Calculated properties

r²SCAN on r²SCAN+rVV10 geometries run on Pca2_1 ZrO₂ (001) slab in vacuum (6 cation layers), c as the polar axis, (1×2) cell, adsorbates: 2 OH⁻ (positive face) and 2 H⁺ (negative face), defects per 53 Å² cell: 2 Lu_Zr and 1 V_O, dopant site: outermost cation layer at the positive polar face (remark: not checked against measurements) finished: solution energy of Lu taking up bixbyite Lu₂O₃ and giving off monoclinic ZrO₂ = -0.019 eV per Lu
PBEsol on rescaled r²SCAN geometries run on SiO₂ (P4₁2₁2, no. 92), cleavage along the (001) plane, α-cristobalite structure, cut between atomic planes 0.79 Å apart, with O outermost on both sides, reconstructed in a cell of 4.97 × 9.94 Å (remark: not checked against measurements; may depend on the slab's thickness; the slab may have begun to change phase, so it may depend on the thickness) finished: Griffith work of fracture after relaxation (both fracture surfaces together, lowest-energy structure identified by r2SCAN) = 1.34 J/m^2
harmonic transition-state theory on r²SCAN+rVV10//rev-vdW-DF2 run on the reaction IrF6* + H* → IrF5* + HF* on Ir(211) precovered with 5.5 H per nm², 1.09 nm² cell (remark: the same calculation in rev-vdW-DF2 missed its lab check on clean surfaces' barriers; only an estimate, as no saddle converged; may be too fast, as any rise to the separated fragments isn't counted) finished: base-10 logarithm of the per-site forward rate constant in s⁻¹ at 200 °C and unit coverages = 4.2, base-10 logarithm of the per-site forward rate constant in s⁻¹ at 300 °C and unit coverages = 5.8, base-10 logarithm of the per-site forward rate constant in s⁻¹ at 400 °C and unit coverages = 7.0
rev-vdW-DF2 run on the reaction AlH3(N(CH3)3)* → AlH2(N(CH3)3)* + H* on Al/Co-terminated CoAl(110) precovered with 3.3 PF3 per nm², 0.91 nm² cell finished: length of the breaking Al-H bond in the transition state = 2.25 Å, magnitude of the TS imaginary frequency with the slab atoms held fixed = 344 cm-1, Q_ads^TS (Bader, net) = 0.45 e, ΔE_ZPE‡ for the forward reaction = -0.04 eV
r²SCAN on HSE06 geometries run on 4H-SiC (P63mc), Ag on Si's site, 4H polytype, charge -1, spin 1, on the hexagonal site of Si, about C3v symmetry, nucleus: Si with 4 C at 1.84 to 1.90 Å, 1.84 Å from the atom with the most spin, mean of 6 alike (remark: the isotropic part lacks core polarization) finished: isotropic hyperfine constant a(²⁹Si) = 7.44 MHz, A_dip(²⁹Si) (A∥ = A_iso + 2A_dip) = -0.31 MHz
rev-vdW-DF2 with HSE06 band edges run on Ga3AlP4 (P-43m), interstitial Mg, an ordered alloy, with the pure elements as reservoirs (remark: a lower state may be missing; not checked against measurements) finished: formation energy for EF in the middle of the band gap = 1.70 eV, most stable charge state with the Fermi level at midgap = 2 e
rev-vdW-DF2 run on HCN(ads) on Pt(111) (remark: this method missed its lab check) finished: adsorption energy (negative values indicate binding) = -1.12 eV, formation energy referenced to gas-phase CH₄, NH₃ and H₂ = 2.09 eV
rev-vdW-DF2//r²SCAN+rVV10 run on initially clean NbN(100) after adsorption of 15.5 H atoms per nm², reaction H(g) → H(surface), surface unit cell of 0.78 nm² (remark: not checked against measurements; a rebuilt layer, which a real surface needn't reach) finished: ΔEr averaged over coverage from 0 to this value = -2.52 eV
HSE06 run on zincite (ZnO), (Li_Zn–S_O) defect complex, lowest-energy structure taken separately for each charge (remark: not checked against measurements) finished: variation in defect formation energy with Fermi level at the top of the valence band, charge state -1, isotropic volume change of -1.5% = 104 meV, variation in defect formation energy with Fermi level at the top of the valence band, charge state -1, isotropic volume change of +1.5% = -108 meV, ΔE_form (-2% biaxial strain, (001) plane, q = -1, EF at VBM) = 120 meV, ΔE_form (+2% biaxial strain, (001) plane, q = -1, EF at VBM) = -148 meV, E_form(ε = -1%) − E_form(ε = 0), uniaxial σ ∥ [100], q = -1, EF = EV, lowest-energy orientation = -6 meV, E_form(ε = +1%) − E_form(ε = 0), uniaxial σ ∥ [100], q = -1, EF = EV, lowest-energy orientation = -39 meV
PBE0-D3(BJ)/SMD//B3LYP-D4 run on NH₄⁺-assisted cleavage by F⁻ of the Si–N bond in a Si(CH₃)₂(NH₂)-NHSiH₃ cluster representing SiCN in water, 3 extra explicit H2O, [preassociated etchant] = 1 M, associative alternative to the lowest-energy path found (remark: this method missed its lab check; ωB97M-V's Si-N barriers are far below those from measured etch rates) finished: Gibbs free energy of activation ΔG‡ at 25 °C for the greatest climb from the reactants or any previously reached minimum = 78.0 kJ/mol
HSE06 on r²SCAN geometries run on 4H-SiC (P63mc) doped with 7.6×10²⁰ cm⁻³ Cd (1.56% of the C sublattice), ordered neutral h-site dopants, 4 Si neighbors, undoped-host lattice (r2SCAN), site sym. 3m, w/o SOC (remark: not checked against measurements) finished: root-mean-square matrix element for hole scattering by dopants, multiplied by the cell volume, at wavevector transfer 0.59 Å⁻¹ and 0.14 eV from the band edge = 97 eV Å³
binary-encounter-Bethe (BEB) theory on G0W0 levels//ωB97X-D3(BJ) run on gaseous AsCl2(NEtMe), name: dichloro(ethylmethylamino)arsine (remark: this method missed its lab check) finished: maximum of the total ionization cross section σ_ion(E) for electron collisions = 21.8 Å²
r2SCAN run on NiAl (Pm3̄m, no. 221), shear plane (001), shear direction [100], remaining stresses zero (remark: past the first instability in r2SCAN) finished: relative volume change at 19.2% shear strain = 3.1 %, relative volume change at 21% shear strain = 3.7 %, relative volume change at 22.3% shear strain = 4.1 %, relative volume change at 24.5% shear strain = 4.9 %, relative volume change at 28% shear strain = 5.9 %
HSE06 run on W on Si's site near the interface of SiO2 on Si(001) (model 3), 1.4 Å deep in the a-SiO₂ layer measured from interface 2, bonded to 4 O (remark: one site in one model; one charge is only metastable; a lower electronic state wasn't relaxed; not converged with the cell's size; this method missed its lab check) finished: trap energy ET − EV for the +2/+1 transition, referenced to the Si valence band = -0.75 eV, (+2/+1) charge transition level below the CBM of Si = 1.88 eV, thermodynamic charge-state transition energy (+2/+1) measured from the valence band top of amorphous SiO₂ = 3.31 eV, CTL (+2/+1) depth below the a-SiO₂ CBM = 4.17 eV
r²SCAN molecular dynamics run on bare amorphous Al2O3, one impact of a neutral 50 eV Ar atom, incident along the normal, on a line that passes 0.83 Å from O 1.5 Å below the top and 1.21 Å from Al 1.9 Å below the top, slab at 0 K, depths below the host's highest atom, negative above it (remark: one trajectory, not a mean; a learned potential made the glass) finished: projectile depth at 26.5 fs = 1.39 Å, projectile depth at 36.1 fs = 1.89 Å, projectile depth at 70.1 fs = 2.96 Å, projectile depth at 113.7 fs = 4.12 Å, projectile depth at 217.4 fs = 4.67 Å, projectile depth at 298.7 fs = 4.54 Å
r2SCAN run on amorphous In-Zn oxide (In:Zn = 1:5), Zn atom (bonded to 4 O at 1.95 to 1.99 Å), defect-free, quenched sample 3 (remark: such values missed their lab check; a learned potential made the glass) finished: electric quadrupole interaction constant C_Q(⁶⁷Zn) = 19.3 MHz, electric-field-gradient (EFG) asymmetry η = 0.39